First-principles data

Task: estimate the GGA-PBEsol result for Ba2Mg2BiSbH2 in No. 11.
Answer: shear modulus (Hill average) 24.06 GPa, Young's modulus (Hill average) 58.48 GPa, Poisson's ratio (Hill average) 0.215, longitudinal speed of sound in a polycrystal 3.477 km/s, transverse speed of sound in a polycrystal 2.094 km/s and elastic Debye temperature 236.4 K

Task: estimate the SevenNet-0 (machine-learned potential) result for Ti6CuSe2 in No. 189.
Answer: shear modulus (Hill average) 23.08 GPa, Young's modulus (Hill average) 64.22 GPa, elastic constant C11 121.2 GPa, elastic constant C12 84.72 GPa, elastic constant C13 87.16 GPa and elastic constant C33 124.8 GPa

Task: estimate the SOGGA11 result for RbNa2Au3BiSb in No. 160.
Answer: shear modulus (Hill average) 13.66 GPa, Young's modulus (Hill average) 33.71 GPa, highest zone-centre vibration of the computed cell 176.0 cm⁻¹, energy of mixing from RbNa2Au3Bi2 and RbNa2Au3Sb2 in the R-3m structure 1.456 meV/atom, Poisson's ratio (Hill average) 0.234 and longitudinal speed of sound in a polycrystal 2.286 km/s

Task: estimate the r²SCAN result for Ca4MnHgO6 in No. 12 (remark: doubtful: the cell is unstable against strain in DFT).
Answer: shear modulus (Hill average) 31.58 GPa, Young's modulus (Hill average) 87.24 GPa, Poisson's ratio (Hill average) 0.381, longitudinal speed of sound in a polycrystal 5.568 km/s, transverse speed of sound in a polycrystal 2.438 km/s and elastic Debye temperature 345.6 K

Q: What does Stillinger-Weber (force field) give for ZnHg4Se2Te3 in Cm?
A: The shear modulus (Hill average) is 17.33 GPa, the Young's modulus (Hill average) is 46.46 GPa, the highest zone-centre vibration of the computed cell is 292.2 cm⁻¹, the energy of mixing from Zn5Se2Te3 and Hg5Se2Te3 in the Imm2 structure is 5.828 meV/atom, the Poisson's ratio (Hill average) is 0.341 and the longitudinal speed of sound in a polycrystal is 3.041 km/s.

Q: What does PET-OMat-S (machine-learned potential) give for InAl3As3P in No. 6?
A: The shear modulus (Hill average) is 36.89 GPa, the Young's modulus (Hill average) is 93.05 GPa, the energy of mixing from InAl3As4 and InAl3P4 in the Pmm2 structure is 3.368 meV/atom, the Poisson's ratio (Hill average) is 0.261, the Vickers hardness (empirical estimate) is 5.570 GPa and the longitudinal speed of sound in a polycrystal is 5.422 km/s.

Q: What does PET-MAD-S 1.6 (machine-learned potential) give for CaRhP in No. 109?
A: The shear modulus (Hill average) is 36.64 GPa, the Young's modulus (Hill average) is 99.12 GPa, the elastic constant C11 is 155.5 GPa, the elastic constant C12 is 62.13 GPa, the elastic constant C13 is 102.1 GPa and the elastic constant C33 is 195.6 GPa.

Q: What does r²SCAN+D3(BJ) give for gallium telluride in No. 166?
A: The shear modulus (Hill average) is 17.02 GPa, the Young's modulus (Hill average) is 41.76 GPa, the elastic constant C11 is 77.52 GPa, the elastic constant C12 is 20.08 GPa, the elastic constant C13 is 8.46 GPa and the elastic constant C33 is 29.39 GPa.